Calculated properties

Within transition-state theory on rev-vdW-DF2//r²SCAN+rVV10, the etch step (*O)2SiF(OH) + HCl(g) → (*O)2SiClF + H2O(g) (HCl replacing OH) on amorphous SiO₂ slab with an areal density of 4.1 OH per nm² (Si site with initial d(Si–F) = 1.59 Å and d(Si–O) = 1.59, 1.61, 1.63 Å, 1.45 nm² supercell) (remark: r2SCAN+rVV10 missed its lab check on barriers; one patch of a glass that a learned potential made; one site of one small amorphous model; the reference surface relaxed to a lower form; the surface is metastable, as it has a lower form) is found to have a log10 of the rate constant of crossing the barrier in s⁻¹ (from the adsorbed state, 25 °C) of -3.7, a log10 of the rate constant of crossing the barrier in s⁻¹ (from the adsorbed state, 250 °C) of 3.1 and a log10 of the rate constant of crossing the barrier in s⁻¹ (from the adsorbed state, 600 °C) of 6.6.
The reaction GeCl3* + H* → GeCl2* + HCl(g) (elimination from an adsorbed fragment; the group's Cl leaves with the other site's H) at two bonded surface atoms (Ge-GeCl3 and Ge-H) on Ge(110) surface with its remaining dangling bonds terminated by H (1.36 nm² surface cell) was studied in transition-state theory on HSE06-D3(BJ)//r²SCAN+rVV10 (remark: not checked against measurements; the products lie above the transition state), where its log10 of the rate constant of crossing the barrier in s⁻¹ (300 °C) equals -3.0, its log10 of the rate constant of crossing the barrier in s⁻¹ (400 °C) equals -0.5 and its log10 of the rate constant of crossing the barrier in s⁻¹ (500 °C) equals 1.3.